Computed values

1. TlAg3CdTiO6 [P-6c2, hexagonal]: hybrid DFT (HSE06) magnetic moment 0.00 μ_B/atom
2. Ba2BiO2(PO4) [Cmc2_1, orthorhombic], (010)-oriented surface: DFT (r2SCAN) surface energy 0.51 J m-2
3. Co2ReO4(OH)3 [P-3, trigonal]: r2SCAN+U+rVV10 density 4.41 g/cc, energy relative to competing phases 14 meV per atom
4. La2Ti3O9 (lanthanum titanium oxide) [I23, cubic]: DFT (r2SCAN) shear modulus G 52 GPa, tensile modulus 128 GPa
5. La3NTe3 [P-1, triclinic]: r2SCAN+rVV10 calculated bandgap 1.40 eV
6. Bi(HSeO3)(SeO3) [Cc]: r2SCAN+rVV10 formation energy from the elements -1.02 eV atom⁻¹
7. Ca3SiO [C2/c, monoclinic]: r2SCAN+rVV10 shear modulus G 23 GPa, tensile modulus 57 GPa
8. Mg3Pt4Au2Ga2Bi [I4/mmm, tetragonal]: DFT (r2SCAN) shear modulus G 38 GPa, tensile modulus 102 GPa
9. Pd2AlGe (palladium aluminum germanide) [P2_1, monoclinic], (100)-oriented surface: DFT (r2SCAN) WF 4.60 eV
10. Ta3S4 (tantalum sulfide) [P-3m1, trigonal]: r2SCAN+rVV10 energy per unit area required to peel a layer from the bulk 24.9 meV/Å^2, E_exf (no vdW term) 3 meV/Å^2
11. Na-Au-In compound NaAu2In3 [Cmcm, orthorhombic]: DFT (r2SCAN) shear modulus G 13 GPa, tensile modulus 36 GPa
12. orthorhombic SiSe2: the study of doping limits (r2SCAN+rVV10, against HSE06's band edges) p-type Fermi-level pinning energy above the valence-band maximum -1.02 eV